Simulation summary

With HSE06, we obtain for the v_Ni^{×} defect in Ni2Pt3Fe7 (P2/m, monoclinic) (vs. pure elements, 24 atoms/cell) (remark: doubtful: it includes the strain energy of another functional's geometry) a defect formation energy of 1.56 eV.

With PBEsol, we obtain for the (010) surface of KNaC2 (Pnma) (8.2 Å film) an ionization energy of 4.65 eV.

Calculations on a (11-20)-oriented surface of Al2Cu2Pt (P3m1, trigonal) (8.1 Å thick layer) with r2SCAN+SOC yield a work function of 4.75 eV.

Calculations on a (100)-oriented surface of PtIrTiMg (I-4m2, tetragonal) (4.1 Å thick layer) with r²SCAN yield a surface energy of 1.83 J/m2.